## rhombohedral molybdenum disulphide, 2D sheet, layer number N = 1
DFT-LDA results
electron affinity: 4.2 eV
measured: MoS2 (P63/mmc): electron affinity = 4 eV